Q: What does N12 give for InScN2 (P-3m1) (P-3m1 order with 25% unlike pairs)?
A: The total energy with respect to the P-3m1 configuration with 50% unlike-atom pairs is -10.55 meV atom⁻¹.

Q: What does N12 give for trigonal Cu2SnBi (P-3m1) (P-3m1 configuration, 25% heteroatomic pairs) (remark: doubtful: it includes the strain energy of another functional's geometry)?
A: The total energy with respect to the P-3m1 configuration with 50% unlike-atom pairs is -1.948 meV atom⁻¹.